Simulation summary

Formula, Symmetry, System, Theory, Remark, Result
ordered Sc₀.₅Al₀.₅N, R3m, at p = 4 GPa, GGA-PBEsol, -, calculated smallest direct gap 3.121 eV
MgRhPdZn, F-43m, -, HSE, -, bulk modulus 139 GPa
RePt₂, Cmcm, -, r2SCAN+SOC, -, density of states within about 0.2 eV of the Fermi level 0.655 states/eV per atom
CsRb₂ReO₄, I-4, "biaxial ε∥ = +2.4%, (001) plane", DD-r2SCANH, -, calculated smallest direct gap 5.097 eV
Sr₂AsBr, R-3m, -, mBEEF, -, electron effective mass 0.49 m_e
ZrMo₅, Cmmm, -, GGA-PBEsol, -, resistivity at 300 K 6.8 μΩ cm
Sb₃Ga₂N₄As, R3m, -, WC, doubtful: it relaxed to a cell whose proportions differ from the given one's by over 8%, density of states within about 0.2 eV of the Fermi level 0.293 states/eV per atom
PbLa₂SnO₆, R3, -, r²SCAN, -, electron effective mass 1.48 m_e